Computed values

[DFT-r2SCAN] V_Si near the SiO2/Si0.5Ge0.5(001) interface (Si0.5Ge0.5 strain-relaxed), 3.3 Å from interface 2 on the Si0.5Ge0.5 side, at a site with 2 Ge and 2 Si nearest neighbours (remark: one site in one model; one charge is only metastable; a nearby site is lower; a lower state of another sort isn't counted; includes a wider rearrangement of the stack; the same calculation in HSE06 missed its lab check): E(+1/0) − EV, with EV of Si0.5Ge0.5 = -0.22 eV
[r²SCAN+rVV10 on r²SCAN geometries] interstitial Ba in p-OSG (SiCOH), CH3/Si = 2/3, lowest-energy site per supercell, averaged over supercells (remark: not checked against measurements; the glass is a bond-switching model): transition level (2+/0) above Ev = 3.81 eV
[LAK on r²SCAN geometries] amorphous indium gallium zinc oxide with an atomic ratio of In:Ga:Zn = 10:1:1, O atom (bonded to 3 In; 3.44 Å from the defect) at an O vacancy (charge 0; the missing O was bonded to 4 In; nearest metals In at 1.8 Å, In at 2.0 Å, In at 2.4 Å, In at 2.7 Å and In at 3.9 Å) (remark: such values missed their lab check; a learned potential made the glass): ¹⁷O quadrupolar coupling constant C_Q = 3.49 MHz
[r²SCAN+rVV10] α-cristobalite SiO2(101) with 4.9 single silanols per nm², band of the Si-O stretch of O bonded to B and Si (mixed with the B-O stretch of OH bonded to B and Hf; one mode per cell) at the reacting site after the step B-O-H* + HfCl4 → B-O-HfCl3* + HCl (earlier: BCl3 binds at O-H and loses Cl as HCl, then H2O replaces the grafted group's Cl with OH, releasing HCl (twice)), 1.6 nm² cell (remark: the product may have lower forms): mean bond distance of the stretching bonds = 1.619 Å, longitudinal Cartesian force constant between the bonded atoms = 25.4 eV/Å², portion of the band attributable to the stated motion = 35 %
[DFT-r2SCAN] O vacancy near the SiO2/strained-Si0.75Ge0.25(001) interface, strain set by Si, 2-coordinate site (bonded to Si) in a-SiO2, 5.6 Å away from interface 1, electron chemical potential at the Si0.75Ge0.25 VBM, O2 molecules as reservoir (remark: one site in one model; not checked against measurements): formation energy for a defect charge of 0 = 5.97 eV
[DFT-r2SCAN] monoclinic zirconia, La_Zr–Nb_Zr, charge 0, atom: O with 1 Nb at 1.94 Å and 2 Zr at 2.15 to 2.21 Å, 1.9 Å from the defect: net Bader charge on O in the ground state = -1.24 e, Bader charge difference Δq of O (defective minus pristine crystal) = 0.06 e
[ωB97M-V/C-PCM//B3LYP-D4] acid hydrolysis of the Si–F bond in Si(OH)3-F by aqueous H3O⁺, A-type (associative) path, +1 explicit H2O, 1 M etchant (remark: this method missed its lab check; with so few waters the separated reactants lie too high, so the etchant seems too reactive): Gibbs free energy of association of the separated reactants into the reactant complex at 25 °C = 24.2 kJ/mol, relative Gibbs energy of TS1 (Si-O formation, 25 °C, separated reactants taken as zero) = 59.4 kJ/mol, free energy of the adduct intermediate relative to the isolated reactants at 25 °C = 57.2 kJ/mol, Gibbs free energy of TS2 (Si–F bond cleavage with H transfer) relative to the separated reactants at 25 °C = 106.7 kJ/mol, Gibbs free energy of the product complex relative to the separated reactants at 25 °C = 71.5 kJ/mol
[TASK] near-interface V_Ga, fully strained (pseudomorphic) Al0.25Ga0.75N on GaN(0001), 4.2 Å from interface 1 toward the Al0.25Ga0.75N interior, Ga-face ((0001)) GaN abutting Al0.25Ga0.75N, 4 N neighbour shell (remark: one site in one model; the defect moves or rebonds away from this site; not converged with the cell's size; the same calculation in HSE06 missed its lab check): U_eff (q = +3) = 1.00 eV
[r²SCAN on r²SCAN+rVV10 geometries] am-InGaZnO4 with a surface OH concentration of 6.9 per nm², surface In atom (bonded to 4 O, and to O of the adsorbate; 0.7 Å below the adsorbate-free surface's top heavy atom) beside the adsorbed product of the step O-In(acac)2* + H2O → O-In(OH)(acac)* + Hacac (earlier: In(acac)3 binds at O-H and loses acac as Hacac), θ = 0.86 nm⁻² (remark: one small patch, and a learned potential made the glass; the surface is metastable, as it has a lower form; the product may have lower forms): net Bader charge of the indium atom in the ground state = 1.93 e, Bader atomic charge q(In) in the core-hole final state, hole charge counted = 2.39 e
[TASK on r²SCAN geometries] Bi-doped In2O3 (Ia-3, 6.25% of In sites substituted, 1.9×10²¹ cm⁻³), periodic supercell, dopant charge state q = 0, site next to 6 O, undoped r2SCAN cell parameters, site point group -3, SOC not included (remark: not checked against measurements; another form is close in energy, and other methods may prefer it): mean energy of the Bi p level in the conduction band above the valence band edge = 5.72 eV, bottom of the Bi p level in the conduction band (above the valence band edge) = 5.54 eV, E_top of the Bi p conduction-band level, E − E_VBM = 6.06 eV, Bi p level filling (conduction band) = 0.0 %, share on Bi of the Bi p level in the conduction band = 41 %
[detailed balance with unit sticking on r²SCAN+rVV10//rev-vdW-DF2] Pt(111) with adsorbed CH3CHNH (remark: the same calculation in rev-vdW-DF2 missed its lab check on binding energies): common logarithm of the desorption rate coefficient k_des in s⁻¹ at 200 °C = -0.6, common logarithm of the desorption rate coefficient k_des in s⁻¹ at 300 °C = 2.7, common logarithm of the desorption rate coefficient k_des in s⁻¹ at 400 °C = 5.0
[ωB97M-V//r²SCAN+rVV10] α-AlF3(01-12) at the hexacoordinated surface site, reaction AlH* + F* + H2(g) → AlH2* + HF(g) at a top Al atom (originally bonded to 6 F), surface area of 1.92 nm² per cell (remark: not checked against measurements): reaction energy of the ligand uptake step = 2.26 eV